| compound | symmetry | method | result |
|---|---|---|---|
| ScMgZr₆ | Amm2 | DFT-r2SCAN | modulus of the magnesium nuclear quadrupole coupling e²Qq/h 4.18 MHz; highest Mg NQR frequency 1.24 MHz |
| Cs₂OsO₄ | Cmcm | r2SCAN+rVV10 | hole mass parallel to the c-axis 7.0 mₑ; hole effective mass along [100] 9.7 mₑ |
| LaY4Al2 | R-3m | DFT-r2SCAN | ε_2 at 0.5 eV excluding the intraband (Drude) term 49; ε_2 at 0.75 eV excluding the intraband (Drude) term 37; ε_2 at 1 eV excluding the intraband (Drude) term 37; ε_2 at 1.25 eV excluding the intraband (Drude) term 28; ε_2 at 1.5 eV excluding the intraband (Drude) term 23; ε_2 at 2 eV excluding the intraband (Drude) term 25 |
| SrLaNi2Ge4 | Amm2 | DFT-r2SCAN | B_0 89 GPa |
| Sc6AsP2Se3 | C2/m | DFT-r2SCAN | L* value 60; colour parameter a* -1; CIE b* -6; CIELAB chroma C* 6 |
| LaYNBr3 | C2/m | r2SCAN+rVV10 shifted to the HSE06 gap | index of refraction at 589 nm along a principal axis tilted 17° from a 2.09; refractive index n along [010] at λ = 589 nm 2.12; RI at 589 nm (47° from the c axis) 2.17 |
| Gd₂CCl | R3̄m | DFT-r2SCAN | V_zz(Gd) 9.81 ×10²¹ V/m²; electric field gradient asymmetry η at the gadolinium nucleus 0.00; modulus of the gadolinium nuclear quadrupole coupling e²Qq/h 301 MHz; highest Gd NQR frequency 151 MHz; V_zz(C) 0.55 ×10²¹ V/m²; electric field gradient asymmetry η at the carbon nucleus 0.00 |
| Fr₃Fe₂Br₈ | Cm | r2SCAN+U+rVV10 | average Bader volume per Fr atom 44.0 Å³; average Bader volume per Fe atom 13.4 Å³; average Bader volume per Br atom 42.2 Å³ |
| Ca₂InGa | P4/mmm | DFT-r2SCAN | 4p orbital population per Ga atom (occupied states) 2.7; Ga 4p-band center vs. E_F (occupied states) -1.50 eV |
| Cs₂VIBr₅ | I4mm | r2SCAN+U+rVV10 | conduction-band density-of-states effective mass 1.3 mₑ; N_C (300 K) 3.6e+19 cm^-3; spacing of the two lowest conduction bands in the spin channel of the CBM 0.24 eV; separation between the spin-up and spin-down conduction band minima 0.99 eV; effective mass of a hole (m*_h) 1.2 mₑ; valence-band density-of-states effective mass 1.6 mₑ |
| Mn₆Co₅Ga | Cmmm | DFT-r2SCAN | elastic stiffness C44 135 GPa; elastic stiffness C55 135 GPa; elastic stiffness C66 66.3 GPa |
| lithium niobate-type magnesium titanium trioxide | - | DFT-r2SCAN | hole effective mass in the ab plane 1.9 mₑ; hole mass parallel to the c-axis 5.8 mₑ |